* InBPAs [R3m, #160], at 2.5 GPa: PBE+D3(BJ) volume per atom 17 Å3/atom